Computed values

- LiVSi2O6 (space group No. 15): r2SCAN+U V_avg for complete Li removal 3.42 V